{"compound": "reaction N2H4* + Cl* → NH2NH* + HCl* on the Rh(211) surface", "method": "harmonic transition-state theory on r²SCAN+rVV10//rev-vdW-DF2", "remark": "the same calculation in rev-vdW-DF2 missed its lab check on barriers; freeing the products takes more than this barrier; the slab's lower magnetic state isn't used; a reactant or product has no intact minimum", "log10 of the forward rate constant in s⁻¹ at 200 °C, per site at unit coverages": -4.2, "log10 of the forward rate constant in s⁻¹ at 300 °C, per site at unit coverages": -1.0, "log10 of the forward rate constant in s⁻¹ at 400 °C, per site at unit coverages": 1.3}
{"compound": "wurtzite-structure AlN with 41.7% of its cation sites occupied by Sc", "system": "(0001) film, -3% epitaxial strain, one Al28Sc20N48 SQS supercell", "method": "DFT-LDA", "remark": "not checked against measurements", "longitudinal bulk acoustic wave velocity along the c axis, open circuit [km/s]": 8.64}
{"compound": "non-crystalline In–Ga–Zn oxide with [In]:[Ga]:[Zn] = 4:2:3", "system": "In atom (bonded to 5 O; 3.86 Å from the defect) at interstitial H (charge +1; as a hydroxyl; nearest metals Zn at 2.3 Å, Zn at 2.4 Å, In at 2.7 Å, In at 2.8 Å and Ga at 2.9 Å)", "method": "r²SCAN", "remark": "such values missed their lab check, which had only other elements; a learned potential made the glass; the structure isn't a minimum in HSE06; includes a lasting rearrangement of the glass", "¹¹⁵In quadrupole coupling C_Q (eQV_zz/h) [MHz]": 117, "η_Q": 0.83}
{"compound": "gaseous WF4Cl⁻", "system": "triplet, anion of: chlorotetrafluorotungsten", "method": "B2GP-PLYP-D3(BJ)//ωB97X-D3(BJ)", "remark": "the singlet is spin-contaminated, so the true gap is probably about twice this", "singlet–triplet electronic energy gap (E_S − E_T) [eV]": 0.44}
{"compound": "the first intermediate in the aqueous cleavage of the Si-C bond of Si(CH3)2(OH)-CH3 (a cluster model of a low-k organosilicate) by acid hydrolysis with H3O⁺", "system": "3 further explicit waters, etchant at 1 mol/L, dissociative path; at this point: with the bond broken and nothing in its place", "method": "ωB97M-V/SMD//B3LYP-D4", "WBI of the Si–C bond to the leaving group": 0.07, "IAO net charge q(Si) of the central atom [e]": 1.73, "charge of the departing C atom in the intrinsic atomic orbital basis [e]": -0.66}
{"compound": "wurtzite GaN", "space_group": "P63mc", "system": "Ga on N's site, net spin 1 μB at charge -1 and 0 μB at charge -2", "method": "HISS", "remark": "this method missed its lab check", "(1-/2-) charge transition level above the VBM [eV]": 3.58, "(1-/2-) charge transition level below the CBM [eV]": 0.48}
{"compound": "gas-phase dissociation Fe(CO)4(NCMe)⁺ → Fe(CO)3(NCMe)⁺ + CO", "system": "NCMe: acetonitrile", "method": "ωB97M-V//ωB97X-D3(BJ)", "remark": "not checked against measurements; far from the other functionals; the double hybrid and the other functionals disagree; a ground state's spin is unsure", "E_diss at 0 K [eV]": 0.63}
{"compound": "free-standing ZrO2 slab (parent phase: monoclinic P21/c, orientation: (-111), cation layers: 5)", "system": "5 H2O adsorbed on each surface per 44 Å² cell", "method": "r²SCAN+rVV10", "remark": "not checked against measurements", "mean cation Bader charge Q_B in cation layer 1 from the surface, averaged over the upper and lower faces [e]": 2.68, "mean cation Bader charge Q_B in cation layer 2 from the surface, averaged over the upper and lower faces [e]": 2.67, "mean cation Bader charge Q_B in cation layer 3 from the surface, averaged over the upper and lower faces [e]": 2.68}
{"compound": "neutral Ar atom interacting with a neutral Ca atom in vacuum", "system": "lowest electronic state found, positive when Ca carries the partial positive charge", "method": "scalar-relativistic r²SCAN", "electric dipole moment at an internuclear distance of 0.2 Å [D]": 0.55, "electric dipole moment at an internuclear distance of 0.25 Å [D]": -0.58, "electric dipole moment at an internuclear distance of 0.3 Å [D]": -0.16, "electric dipole moment at an internuclear distance of 0.35 Å [D]": 3.71, "electric dipole moment at an internuclear distance of 0.4 Å [D]": 3.56, "electric dipole moment at an internuclear distance of 0.45 Å [D]": 3.32}
{"compound": "an O vacancy with added N near the interface of amorphous Al2O3 on amorphous In3GaZn2O8", "system": "0.4 Å into the amorphous Al2O3 from interface 2", "method": "TASK", "remark": "one site in one model; a metastable level in HSE06; the same calculation in HSE06 missed its lab check", "0/-1 trap level above the valence band edge of amorphous In3GaZn2O8 [eV]": 0.58}
{"compound": "non-crystalline In–Ga–Zn oxide with [In]:[Ga]:[Zn] = 5:1:3", "system": "In atom (neighbours O at 2.08, 2.15, 2.18, 2.22, 2.31 and 2.37 Å; nearest metal Zn at 3.01 Å; 2.67 Å from the defect) at interstitial H (charge 0; as H on metal; nearest metals Zn at 1.7 Å, In at 2.7 Å, In at 2.9 Å, Zn at 2.9 Å and In at 3.5 Å)", "method": "LAK on r²SCAN geometries", "remark": "a learned potential made the glass; the structure isn't a minimum in HSE06; the isotropic part lacks core polarization; this form is never the stable one in HSE06", "a_iso(¹¹⁵In) [MHz]": -76.9, "smallest-magnitude principal value of the ¹¹⁵In hyperfine tensor [MHz]": -74.6, "principal value of A(¹¹⁵In) with the second-largest magnitude [MHz]": -77.3, "¹¹⁵In hyperfine coupling tensor principal component (largest in magnitude) [MHz]": -79.0}
{"compound": "amorphous In-Ga-Zn oxide (In:Ga:Zn = 3:1:2)", "system": "Zn atom (bonded to 4 O; 2.72 Å from the defect) at interstitial H (charge -1; as a hydroxyl; nearest metals Ga at 2.4 Å, In at 2.6 Å, Zn at 2.7 Å, In at 2.7 Å and In at 2.9 Å)", "method": "HSE06 on r²SCAN geometries", "remark": "such values missed their lab check; a learned potential made the glass; metals trap two of the electrons, and in HSE06 such forms are almost never as stable as charge +1; includes a lasting rearrangement of the glass", "⁶⁷Zn quadrupole coupling constant (C_Q) [MHz]": 20.6}